Computed values

According to harmonic transition-state theory on RPBE//rev-vdW-DF2, the surface reaction RuCl₄* + H* ⟶ RuCl₃* + HCl* on the Ru(0001) slab (remark: probably too high; only an estimate, as no saddle converged) has a lg(k_f/s⁻¹) at 200 °C, site-normalised, unit coverages of -2.1, a lg(k_f/s⁻¹) at 300 °C, site-normalised, unit coverages of 1.2 and a lg(k_f/s⁻¹) at 400 °C, site-normalised, unit coverages of 3.5.

According to harmonic transition-state theory on RPBE//rev-vdW-DF2, the splitting of surface-bound OH into adsorbed hydrogen and oxygen atoms on Mo(110) has a lg(k_fwd/s⁻¹) at 200 °C of 8.1, a lg(k_fwd/s⁻¹) at 300 °C of 9.0, a lg(k_fwd/s⁻¹) at 400 °C of 9.7 and a log10 k_b (s⁻¹ per site, unit coverages) at 300 °C of -1.4.

At the harmonic transition-state theory on RPBE//rev-vdW-DF2 level, the surface reaction Rh(C₂H₅)(PF₃)₂* + H* ⟶ Rh(PF₃)₂* + C₂H₆* on the Rh(111) slab shows a lg(k_f/s⁻¹) at 200 °C, site-normalised, unit coverages of 6.2, a lg(k_f/s⁻¹) at 300 °C, site-normalised, unit coverages of 7.5, a lg(k_f/s⁻¹) at 400 °C, site-normalised, unit coverages of 8.3 and a log10 k_b (s⁻¹ per site, unit coverages) at 300 °C of 2.8.